Compound; Symmetry; Theory; Result
Mg₈Rh₂Ag; C2/m, No. 12; r2SCAN; second-order elastic constant C46 7.3 GPa
Mn₃CoPt₁₂; P4/mmm, No. 123; r2SCAN; net spin moment 1.08 μ_B/atom